Simulation summary

[r2SCAN+rVV10] a 5-atom Re cluster on α-cristobalite SiO2(101) with 4.9 single silanols per nm² (remark: this method missed its lab check; reactions weren't searched for, so a lower one may exist): ΔE (surface-bond-breaking vs lowest-energy intact configuration) = -2.20 eV
[PBEsol on r2SCAN+rVV10 geometries] isolated slab with 6 metal-atom layers built from bulk P21/c HfO2 in the (001) orientation, 2×1 cell, bare, doped with 1 Ba for Hf and 1 O vacancy per 53 Å² cell, dopants in the middle layers (remark: not checked against measurements): Ba solution energy with rock-salt BaO as the Ba source and monoclinic HfO2 as the sink = 2.067 eV per Ba, doping-induced change in vacuum-level offset (absolute value) = 0.11 eV
[r2SCAN ΔSCF on r2SCAN+rVV10 geometries] hexagonal La2O3(0001) hydroxylated to 10.0 OH groups/nm², surface O atom (bonded to H and 2 La, and to Ti of the adsorbate; level with the adsorbate-free surface's top heavy atom; one of 2 alike) beside the adsorbed product of the step O-H* + TiCl4 → O-TiCl3* + HCl, coverage 0.83 per nm² (remark: its lab check passed, but had no case like this; one of several forms of this termination; the surface is metastable, as it has a lower form; the product may have lower forms; a little less sure, as it converged slowly): EB(O 1s) (adsorbate-free surface E_vac = 0, calibrated to one experimental line) = 534.75 eV
[HSE06 hybrid DFT] V_O + H near the interface of a-HfO2 on a-In2O3, 2.0 Å into the amorphous HfO2 from interface 1 (remark: one site in one model; includes a wider rearrangement of the stack; a lower structure may be missing; the passivant doesn't stay bonded at the defect; not checked against measurements): Eb(H) at EF = EC of a-In2O3 (vs. free H atom, Eb > 0 means bound) = 3.44 eV
[optB88-vdW//rev-vdW-DF2] HCN adsorbed on (110)-oriented, Al/Co-terminated CoAl after prior adsorption of 3.3 AlCl per nm², 0.91 nm² cell (remark: the same calculation in rev-vdW-DF2 missed its lab check on clean surfaces): adsorption energy E_ads (negative = bound) = -2.43 eV, change in adsorption energy relative to the clean surface (positive = weaker binding) = -0.26 eV
[r2SCAN+rVV10 on rescaled r2SCAN geometries] Ta (elemental tantalum) in Im-3m, interstitial sulfur (S_i) diffusion (remark: not checked against measurements): 3D migration energy barrier Em without zero-point correction = 1.21 eV, 3D diffusion barrier with r2SCAN zero-point correction = 1.19 eV
[HSE06 on r2SCAN geometries] SiGe (F-43m) with S on 3.12% of the Ge sites (7.3×10²⁰ cm⁻³), ordered alloy, periodic array of neutral dopants, at the undoped r2SCAN lattice, site symmetry -43m, no spin-orbit coupling (remark: not checked against measurements; another form is close in energy, and other methods may prefer it; its carriers are neither clearly free nor bound): calculated average position of the impurity-derived gap band with respect to the valence band top = 0.91 eV, calculated in-gap impurity band minimum (energy above the VBM) = 0.46 eV, calculated upper edge of the in-gap impurity band relative to the VBM = 1.09 eV, in-gap impurity band filling = 100 %, fraction of the in-gap impurity band localized on S = 15 %, total projected weight of the in-gap impurity states on S's neighbors = 35 %
[r2SCAN meta-GGA] amorphous Ga-Zn-O with Ga:Zn = 1:2, O atom (bonded to 2 Ga and 1 Zn; 3.87 Å from the defect) at an O vacancy (charge +2; the missing O was bonded to 1 Ga and 2 Zn; nearest metals Zn at 1.8 Å, Ga at 1.9 Å, Zn at 2.2 Å, Ga at 3.1 Å and Zn at 3.4 Å) (remark: such values missed their lab check; a learned potential made the glass; includes a lasting rearrangement of the glass): oxygen-17 quadrupolar coupling C_Q = 4.42 MHz, asymmetry ηQ of the quadrupole coupling tensor = 0.79